KPN2 (space group I-42d) / r²SCAN+rVV10 / bulk modulus 152 GPa
Sr2MnSbO6 (space group I4/m) / r²SCAN / volume 12 Å³/atom